First-principles data

formula & case & method & remark & ΔE$_{seg}$ referenced to the film's central layers (negative if exothermic) [eV per La] \\
\hline
a free-standing (-111) film of 6 cation layers cut from monoclinic (P21/c) HfO2 & bare, doped with 1 La for Hf and 1 F for O per 44 Å² cell, dopants in the outermost cation layer & one-shot HSE06 on r2SCAN+rVV10 orbitals and geometries & the same calculation in r2SCAN+rVV10 missed its lab check & -2.792 \\
vacuum-separated Hf$_{0.5}$Zr$_{0.5}$O$_{2}$ (-111) slab containing 6 cation layers and constructed from the monoclinic structure (space group P21/c) & Hf and Zr in alternate planes, bare, doped with 1 La for Hf and 1 interstitial H per 44 Å² cell, dopants in the second cation layer & r2SCAN on r2SCAN+rVV10 geometries & the same calculation in r2SCAN+rVV10 missed its lab check & -0.003 \\
freestanding (101)-oriented tetragonal ZrO$_{2}$ (P42/nmc) thin film with a thickness of 6 cation layers & indexed on a 3.6 × 3.6 × 5.2 Å cell, bare, doped with 2 La for Zr and 1 O vacancy per 45 Å² cell, dopants in the outermost cation layer & LDA on r2SCAN+rVV10 geometries & the same calculation in r2SCAN+rVV10 missed its lab check; the doped film is only metastable with the dopants in the middle & -1.001 \\